| formula | symmetry | theory | remark | result |
|---|---|---|---|---|
| ruthenium monosilicide | Pm-3m, no. 221 | DFT (r2SCAN) | not checked against measurements | area-normalised bulk conductance in the ballistic limit ([111] direction, 300 K) 0.435 ×10¹⁵ S/m² |
| MoSi2 | I4/mmm | RPBE on rescaled r2SCAN geometries | not checked against measurements | area-normalised bulk conductance in the ballistic limit ([1-1-1] direction, 300 K) 0.145 ×10¹⁵ S/m² |
| scandium trialuminide | Pm-3m, no. 221 | DFT (r2SCAN) | not checked against measurements | area-normalised bulk conductance in the ballistic limit ([011] direction, 300 K) 0.571 ×10¹⁵ S/m² |
| PtAl | P2₁3, no. 198 | DFT (r2SCAN) | not checked against measurements | area-normalised bulk conductance in the ballistic limit ([111] direction, 300 K) 0.202 ×10¹⁵ S/m² |
| gold | Fm-3m, no. 225 | RPBE on rescaled r2SCAN geometries | not checked against measurements | area-normalised bulk conductance in the ballistic limit ([100] direction, 300 K) 0.839 ×10¹⁵ S/m² |
| iridium monosilicide | Pnma, no. 62 | PBEsol on rescaled r2SCAN geometries | not checked against measurements | area-normalised bulk conductance in the ballistic limit ([001] direction, 300 K) 0.330 ×10¹⁵ S/m² |
| tantalum arsenide | I4₁md, no. 109 | PBEsol on rescaled r2SCAN geometries | not checked against measurements | area-normalised bulk conductance in the ballistic limit ([11-1] direction, 300 K) 0.0249 ×10¹⁵ S/m² |
| molybdenum | Im-3m, no. 229 | PBEsol on rescaled r2SCAN geometries | not checked against measurements | area-normalised bulk conductance in the ballistic limit ([10-1] direction, 300 K) 1.23 ×10¹⁵ S/m² |
| nickel monoaluminide | Pm-3m, no. 221 | DFT (r2SCAN) | not checked against measurements | area-normalised bulk conductance in the ballistic limit ([001] direction, 300 K) 0.988 ×10¹⁵ S/m² |
| rhodium silicide | Pnma, no. 62 | PBEsol on rescaled r2SCAN geometries | not checked against measurements | area-normalised bulk conductance in the ballistic limit ([001] direction, 300 K) 0.240 ×10¹⁵ S/m² |
| ruthenium | P6₃/mmc, no. 194 | RPBE on rescaled r2SCAN geometries | not checked against measurements | area-normalised bulk conductance in the ballistic limit ([10-10] direction, 300 K) 1.38 ×10¹⁵ S/m² |
| rhodium | Fm-3m, no. 225 | DFT (r2SCAN) | not checked against measurements | area-normalised bulk conductance in the ballistic limit ([100] direction, 300 K) 2.38 ×10¹⁵ S/m² |
| rhodium aluminide | Pm-3m, no. 221 | DFT (r2SCAN) | not checked against measurements | area-normalised bulk conductance in the ballistic limit ([111] direction, 300 K) 0.418 ×10¹⁵ S/m² |
| copper dialuminide | I4/mcm, no. 140 | RPBE on rescaled r2SCAN geometries | not checked against measurements | area-normalised bulk conductance in the ballistic limit ([001] direction, 300 K) 1.13 ×10¹⁵ S/m² |
| IrAl | Pm-3m, no. 221 | DFT (r2SCAN) | not checked against measurements | area-normalised bulk conductance in the ballistic limit ([001] direction, 300 K) 0.322 ×10¹⁵ S/m² |
| silver | Fm-3m, no. 225 | RPBE on rescaled r2SCAN geometries | not checked against measurements | area-normalised bulk conductance in the ballistic limit ([011] direction, 300 K) 0.867 ×10¹⁵ S/m² |